{"formula": "(11-20) vanadium(II) selenide surface", "sg": "P6₃/mmc", "case": "thickness t = 5.5 Å", "xc": "PBEsol", "remark": "not the ground state", "γ_surf [J/m²]": 0.80}
{"formula": "(001) TiMoAl₄ surface", "sg": "C2/m", "case": "thickness t = 12.1 Å", "xc": "PET-OMAD-S (machine-learned potential)", "γ_surf [J/m²]": 1.76}
{"formula": "(110) RuRhAl₂ surface", "sg": "P4/mmm", "case": "thickness t = 6.3 Å", "xc": "PBE", "remark": "doubtful: it includes the strain energy of another functional's geometry", "γ_surf [J/m²]": 2.15}
{"formula": "(110) chalcopyrite cadmium germanium diarsenide surface", "sg": "I-42d", "case": "thickness t = 12.6 Å", "xc": "LDA", "γ_surf [J/m²]": 0.68}